Simulation summary

adsorbed H on Cl-precovered (5.7 nm⁻²) Ni-terminated δ-Ni2Si(100) (cell axes ordered b < a < c), slab cell with a surface area of 1.05 nm²
functional: optB88-vdW//rev-vdW-DF2
remark: the same calculation in rev-vdW-DF2 missed its lab check on clean surfaces
E_form (ref. H2(g)): -0.23 eV
coverage-induced change in adsorption energy from the clean surface (positive if weaker): -0.01 eV

amorphous indium silicon zinc oxide (In:Si:Zn = 3:1:2 in atomic ratio) with interstitial hydrogen, averaged across sites, EF at the CBM, relative to half the H2 energy
functional: DD-PBE0
remark: a learned potential made the glass; not checked against measurements; some of its traps are shallow in r2SCAN, and may ionise in a larger cell
formation energy of the defect in the -1 charge state: 0.01 eV

CHC(C)NH on the Co/Si-terminated (110) surface of CoSi2
functional: r2SCAN+rVV10//rev-vdW-DF2
remark: the same calculation in rev-vdW-DF2 missed its lab check
E_form (ref. CH4(g), NH3(g), H2(g)): 4.00 eV

SiHI2 adsorbed on Si-terminated PtSi(011) (axes b < a < c) with 6.3 Cl per nm² adsorbed beforehand, slab cell with a surface area of 1.58 nm²
functional: r2SCAN+rVV10//rev-vdW-DF2
remark: the same calculation in rev-vdW-DF2 missed its lab check on clean surfaces
E_form (ref. HI(g), SiH4(g), H2(g)): -1.45 eV
coverage-induced change in adsorption energy from the clean surface (positive if weaker): 1.41 eV

N_O near the a-Al2O3/a-InGaZnO4 interface, 0.6 Å into the amorphous InGaZnO4 from interface 2, at a site bonded to 1 Al + 1 Ga + 1 In, Fermi level at the VBM of amorphous InGaZnO4, against N2 molecules and O2 molecules
functional: HSE06 hybrid DFT
remark: one site in one model; not converged with the cell's size; not checked against measurements
formation energy, charge state +1: 2.65 eV

Cu_In near the a-HfO2/a-In3GaZn2O8 interface, 0.6 Å into the amorphous In3GaZn2O8 from interface 2, at a site bonded to 6 O, Fermi level at the VBM of amorphous In3GaZn2O8, against fcc Cu and tetragonal In
functional: HISS
remark: one site in one model; includes a wider rearrangement of the stack; a broken-symmetry spin state; a hybrid's energy for a metal is a doubtful reference; not checked against measurements
formation energy, charge state +2: 0.90 eV

CH2 on CH3-precovered Ir(211) (8.2 CH3/nm²), slab cell with a surface area of 1.09 nm²
functional: optB88-vdW//rev-vdW-DF2
remark: the same calculation in rev-vdW-DF2 missed its lab check on clean surfaces; the layer rearranges into a higher form than its reference, and a lower one may exist
energy of formation from CH4(g) and H2(g): 1.40 eV
coverage-induced change in adsorption energy from the clean surface (positive if weaker): 1.30 eV

H interstitial near the nitrided SiO2–4H-SiC(11-20) interface, 4.9 Å into the amorphous SiO2 from interface 2, bonded to 1 O at charge +1, bonded to 1 Si at charge -1, Fermi level at the VBM of 4H-SiC, against H2 molecules
functional: r2SCAN meta-GGA
remark: one site in one model; its depth differs with its charge; not checked against measurements
formation energy, charge state -1: 3.50 eV

interstitial carbon near the 4H-SiC(0001)/Al2O3 interface, 2.8 Å into the amorphous Al2O3 from interface 1, the Si face, (0001), of 4H-SiC against Al2O3, bonded to 1 Al + 2 O at charge +2, bonded to 2 Al + 1 H + 1 O at charge -2, Fermi level at the VBM of 4H-SiC, against graphite
functional: HISS
remark: one site in one model; its rebonding leaves an atom further out short of a bond; the defect moves or rebonds away from this site; not checked against measurements
formation energy, charge state 0: 4.01 eV
formation energy, charge state -1: 6.22 eV
formation energy, charge state -2: 9.38 eV

O interstitial near the amorphous SiO2/monolayer MoS2 interface, 0.1 Å into the monolayer MoS2 from interface 1, bonded to 1 S at charge 0, bonded to 1 S at charge -2, Fermi level at the VBM of monolayer MoS2, against O2 molecules
functional: r2SCAN+rVV10
remark: one site in one model; a charge may be bound only by the small cell; not checked against measurements
formation energy, charge state -1: 1.21 eV

F at an interstitial site in amorphous In-Zn oxide (In:Zn = 1:5 at. ratio), site where it relaxes to a fluoride ion in the -1 charge state, d(F–Zn) = 2.12, 2.15, 2.19 Å, EF = EC, μ_F = ½E(F2)
functional: HSE06 hybrid DFT
remark: a learned potential made the glass; not checked against measurements; one site in one model
formation energy of the defect in the -1 charge state: -3.01 eV

adsorbed CH2CH2OH on the rhodium (111) surface already bearing 1.9 methylcyclopentadienyl groups per square nanometer, slab cell with a surface area of 1.57 nm²
functional: r2SCAN+rVV10//rev-vdW-DF2
remark: the same calculation in rev-vdW-DF2 missed its lab check on clean surfaces; the slab's lower magnetic state isn't used
E_form (ref. CH4(g), H2O(g), H2(g)): 1.56 eV

Al(N(CH3)2)2 adsorbed on Al/Cu-terminated θ-CuAl2(101)
functional: optB88-vdW//rev-vdW-DF2
remark: the same calculation in rev-vdW-DF2 missed its lab check
formation energy referenced to solid Al and gas-phase CH4, NH3 and H2: 1.53 eV

atomic O adsorbed on Al/Cu-terminated η2-CuAl(001) (axes b < c < a)
functional: rev-vdW-DF2
remark: this method missed its lab check
energy of formation from H2O(g) and H2(g): -1.29 eV

amorphous indium gallium zinc oxide (In:Ga:Zn = 2:1:1 in atomic ratio) with interstitial chlorine, at a site where it relaxes in charge state -1 to a chloride ion with one Cl–Zn bond of 2.30 Å and two Cl–In bonds of 2.74 and 2.85 Å, Fermi level at the CBM, relative to ½Cl2
functional: HSE06 hybrid DFT
remark: a learned potential made the glass; not checked against measurements; one site in one model; includes a lasting rearrangement of the glass
formation energy of the defect in the -1 charge state: -1.31 eV

C2H5 on ethylbenzene-modified Ru(0001) (1.3 ethylbenzene molecules nm⁻²), 1.59 nm² cell, PhEt: ethylbenzene
functional: r2SCAN+rVV10//rev-vdW-DF2
remark: the same calculation in rev-vdW-DF2 missed its lab check on clean surfaces
energy of formation from CH4(g) and H2(g): 0.94 eV

incoming H atom adsorbed on Mo(321) with 6.3 I per nm² already on the surface, slab cell with a surface area of 1.11 nm²
functional: optB88-vdW//rev-vdW-DF2
remark: the same calculation in rev-vdW-DF2 missed its lab check on clean surfaces
E_form (ref. H2(g)): -0.56 eV
coverage-induced change in adsorption energy from the clean surface (positive if weaker): 0.20 eV

interstitial N2 in an amorphous In–Ga–Zn oxide with atomic ratio In:Ga:Zn = 2:1:2, at the edge of a void, where it stays intact as N2 at net charge 0, neither N attached to a metal, electron chemical potential at the CBM, N2 gas reservoir
functional: HSE06 hybrid DFT
remark: a learned potential made the glass; not checked against measurements; without dispersion; one site in one model; includes a lasting rearrangement of the glass
formation energy of the defect in the 0 charge state: 1.74 eV

adsorbed SiH3SiHSiH3 on the silicon-terminated (110) surface of Mo3Si already bearing 3.0 CO per square nanometer, slab cell with a surface area of 1.35 nm²
functional: optB88-vdW//rev-vdW-DF2
remark: the same calculation in rev-vdW-DF2 missed its lab check on clean surfaces; an adsorbate has partly split
energy of formation from SiH4(g) and H2(g): -1.87 eV
coverage-induced change in adsorption energy from the clean surface (positive if weaker): -0.03 eV

Al_In near the a-Al2O3/a-In3GaZn2O8 interface, 3.1 Å into the amorphous In3GaZn2O8 from interface 1, at a site bonded to 4 O, Fermi level at the VBM of amorphous In3GaZn2O8, against fcc Al and tetragonal In
functional: HISS
remark: one site in one model; includes a wider rearrangement of the stack; a hybrid's energy for a metal is a doubtful reference; not checked against measurements
formation energy, charge state 0: -3.89 eV

a Ga vacancy near the interface of Al2SiO5 on GaN(0001), 3.5 Å into the GaN from interface 1, the Ga face, (0001), of GaN against Al2SiO5, at a site bonded to 4 N, Fermi level at the VBM of GaN, against α-Ga
functional: r2SCAN meta-GGA
remark: one site in one model; the defect moves or rebonds away from this site; includes a wider rearrangement of the stack; not converged with the cell's size; an unsure charge correction; not checked against measurements
formation energy, charge state +4: 3.34 eV

CH2CHC* on Al-terminated D0₂₃ (tI16) ZrAl3(110)
functional: r2SCAN+rVV10//rev-vdW-DF2
remark: the same calculation in rev-vdW-DF2 missed its lab check
energy of formation from CH4(g) and H2(g): 3.66 eV

F on O's site in amorphous In-Ga oxide (In:Ga = 3:1), at an O site originally bonded to Ga at 1.95 Å, In at 2.14 Å, In at 2.26 Å, In at 2.45 Å, Fermi level at the conduction band minimum, against ½F2 and ½O2
functional: DD-PBE0
remark: a learned potential made the glass; not checked against measurements; one site in one model; includes a lasting rearrangement of the glass
formation energy of the defect in the +1 charge state: -0.95 eV

CH on Co/Si-terminated CoSi(100) with 15.4 preadsorbed Si atoms per nm², slab cell with a surface area of 1.17 nm²
functional: optB88-vdW//rev-vdW-DF2
remark: the same calculation in rev-vdW-DF2 missed its lab check on clean surfaces
energy of formation from CH4(g) and H2(g): 0.35 eV
coverage-induced change in adsorption energy from the clean surface (positive if weaker): -0.92 eV

O vacancy near the interface of orthorhombic HfO2(100) on amorphous SiO2, 0.3 Å into the orthorhombic HfO2 from interface 2, at a site bonded to 2 Hf + 1 Si, Fermi level at the VBM of orthorhombic HfO2, against O2 molecules
functional: r2SCAN meta-GGA
remark: one site in one model; a nearby site is lower; a lower state of another sort isn't counted; not checked against measurements
formation energy, charge state +1: 4.00 eV

Ga_Hf near the a-HfO2/a-InGa3Zn2O8 interface, 6.1 Å into the amorphous HfO2 from interface 1, at a site bonded to 7 O, Fermi level at the VBM of amorphous InGa3Zn2O8, against α-Ga and hcp Hf
functional: HISS
remark: one site in one model; includes a wider rearrangement of the stack; a hybrid's energy for a metal is a doubtful reference; not checked against measurements
formation energy, charge state +2: 3.40 eV
formation energy, charge state +1: 5.31 eV

SiH3SiH2 adsorbed on Si-terminated NiSi2(111) precovered with 1.7 PF3 per nm², 1.15 nm² cell
functional: RPBE//rev-vdW-DF2
remark: the same calculation in rev-vdW-DF2 missed its lab check on clean surfaces; an adsorbed state may be short-lived
energy of formation from SiH4(g) and H2(g): -0.24 eV
coverage-induced change in adsorption energy from the clean surface (positive if weaker): -0.09 eV

O_i close to the Si(001)–Al2O3 boundary, 1.9 Å into the Si from interface 2, the lower (001) face of Si against Al2O3, bonded to 2 Si at charge 0, bonded to 2 Si at charge -2, Fermi level at the VBM of Si, against O2 molecules
functional: HSE06 hybrid DFT
remark: one site in one model; its rebonding leaves an atom further out short of a bond; its depth differs with its charge; not checked against measurements
formation energy, charge state -1: -1.90 eV

CH3CH(CH2)NH2 on Al-terminated NiAl(100)
functional: RPBE//rev-vdW-DF2
remark: the same calculation in rev-vdW-DF2 missed its lab check
E_form (ref. CH4(g), NH3(g), H2(g)): 1.58 eV

interstitial H near the SiO2/Si(001) interface under 1.5% biaxial tensile strain, in a-SiO2, 5.5 Å from interface 1, bonded to 1 O when q = +1 and to 1 Si when q = -1, EF − E_VBM(Si) = 0, H2 molecular reference
functional: HISS
remark: one site in one model; its depth differs with its charge; not checked against measurements
formation energy, charge state -1: 2.72 eV

oxygen interstitial near the heterointerface of an amorphous ZrO2 film on amorphous Al2O3, 5.5 Å into amorphous Al2O3 from interface 1, bonded to 2 Al + 1 O at charge 0 and to 4 Al at charge -2, EF at the VBM of amorphous ZrO2, relative to O2 molecules
functional: HSE06 hybrid DFT
remark: one site in one model; includes a wider rearrangement of the stack; not converged with the cell's size; not checked against measurements
formation energy, charge state 0: 1.39 eV

an O vacancy holding one H in amorphous Al-Sn-Zn oxide (Al:Sn:Zn = 1:2:4), mean over sites, Fermi level at the conduction band minimum, against ½O2 and ½H2
functional: HSE06 hybrid DFT
remark: a learned potential made the glass; not checked against measurements; some of its traps are shallow in r2SCAN, and may ionise in a larger cell; at some sites another trap is over 1 eV lower
formation energy of the defect in the -1 charge state: 3.80 eV